Computed values

Task: estimate the DFT (r2SCAN) result for Nb on Hf's site in a stack of monoclinic HfO2(010) between TiN(001) electrodes (3.1 Å from the electrode's outer plane at interface 1, in the monoclinic HfO2, at a site bonded to 7 O, 9.4×10¹³ per cm²) (remark: one site in one model; includes another atom's leaving its site).
Answer: Bader electrons gained by the electrode from the defect -0.03, shortest bond distance from the Nb atom, to a neighboring O 1.88 Å and Bader partial charge of Nb 2.50 e